First-principles data

GeSi2O6 in C222, +3% biaxial strain in the (001) plane / GGA-PBEsol / energy relative to the unstrained cell 9.130 meV/atom / mean in-plane stress, positive in tension 3.488 GPa
GaAlAsSb in No. 25, lattice fixed to that of GaAlPSb / GGA-PBEsol (remark: doubtful: the gap is so narrow that the bands may be inverted) / hole mass (harmonic mean over directions) 0.131 m_e
NiAgCo2 in P4mm / EAM (force field) (remark: without LO-TO splitting) / highest zone-center phonon frequency 278 cm⁻¹
ZrSnS<sub>3</sub>Se in No. 156 / DFT-LDA / calculated band gap 0.39 eV
CeYCo<sub>4</sub>Si<sub>4</sub> in No. 12, ε<sub>biax</sub> = +1% in the (001) plane / GGA-PBE / volume 15.2 Å³ per atom
Y<sub>3</sub>Sc<sub>3</sub>FeSb<sub>2</sub> in No. 38, +2% strain along [010], no Poisson relaxation / vdW-DF-C09 / density of states within about 0.2 eV of the Fermi level 1.037 states/eV per atom / energy relative to the unstrained cell 3.264 meV/atom / uniaxial stress, positive in tension 2.125 GPa
HfMo2N3 in P-3m1 / SevenNet-l3i5 (machine-learned potential) / lowest optical phonon at the zone centre (negative if imaginary) 48.45 cm⁻¹
lithium indium telluride in No. 227 / GGA-PBEsol / bulk modulus 36 GPa